Computed values

According to HSE12s, CaZnP (C2/m) (+3% uniaxial strain along [010], other dimensions held) has a calculated band gap of 1.08 eV.
At the HSE03 level, LiK2AlCl6 (Fm-3m) shows a calculated band gap of 5.29 eV.
According to DD-RSH-CAM, LiCdTeI (R3m) (on the lattice of LiMgTeI) has a calculated band gap of 2.86 eV.
At the r²SCAN level, zinc blende SnGe (+1.5% biaxial strain in the (001) plane) shows a calculated band gap of 0.00 eV.